Simulation summary

NbIr2 in I41/amd | PET-OMat-S (machine-learned potential) | bulk modulus: 280 GPa
NbNi intermetallic in P4/nmm | MACE-MPA-0 (machine-learned potential) | bulk modulus: 148 GPa
Ti2PtGe2 in P4/mbm | DFT-HSE06 | bulk modulus: 169 GPa
Fe3CoSn4 intermetallic in Im-3m | SevenNet-0 (machine-learned potential) (remark: not the ground state) | bulk modulus: 153 GPa
H2HgNBr in Pmma | MACE-MPA-0+D3(BJ) (machine-learned potential) | bulk modulus: 29 GPa
LaTiPt2Zn in I-4m2 | DFT-PBEsol | bulk modulus: 129 GPa
Zr2Zn3 in Fdd2 | PET-OMat-S (machine-learned potential) | bulk modulus: 102 GPa
FeRh2Al3 intermetallic in P4/mmm | SevenNet-0 (machine-learned potential) | bulk modulus: 156 GPa
Fe2Pt3Ni4 intermetallic in C2/m | DFT-r2SCAN | bulk modulus: 215 GPa
MgAu4Zn2Al intermetallic in R-3m | PET-OMat-S (machine-learned potential) | bulk modulus: 97 GPa
Hf2Zr4GaSb2 (hafnium zirconium gallium antimonide) in Amm2 | DFT-r2SCAN | bulk modulus: 121 GPa
MnIrCoPb in Imm2 | DFT-r2SCAN | bulk modulus: 156 GPa
gallium orthoniobate in I41md | SevenNet-l3i5 (machine-learned potential) | bulk modulus: 193 GPa
Nb3Ag2 intermetallic in Fmmm | DFT-r2SCAN | bulk modulus: 153 GPa
YHfP2 in R-3m | PET-MAD-S 1.6 (machine-learned potential) | bulk modulus: 110 GPa
HgGa4P4Se in R3m | DFT-PBEsol | bulk modulus: 77 GPa
ZrTaPtGe2 in Cm | SevenNet-0 (machine-learned potential) | bulk modulus: 130 GPa
Ba2Sn3PbTe6 (barium tin lead telluride) in Cm | PET-MAD-S 1.6 (machine-learned potential) | bulk modulus: 36 GPa
hafnium triselenide in P21/m | r2SCAN+D3(BJ) | bulk modulus: 39 GPa
CaPdAuAl2 intermetallic in Fmm2 | DFT-PBEsol | bulk modulus: 88 GPa
Ba2SrO3 (barium strontium oxide) in Fddd | DFT-PBEsol | bulk modulus: 81 GPa
Ba5SrZrO8 (barium strontium zirconium oxide) in Immm | DFT-r2SCAN | bulk modulus: 82 GPa
Ba2Sc2Au2TeSe5 in Pm | PET-MAD-S 1.6 (machine-learned potential) | bulk modulus: 47 GPa
CdGaAsSe in R3m | PET-OMat-S (machine-learned potential) | bulk modulus: 49 GPa